Computed values

- hexagonal strontium nickelate (P6₃/mmc, hexagonal): r2SCAN+U density 5.44 g/cm^3, energy above the convex hull of competing phases 17 meV/atom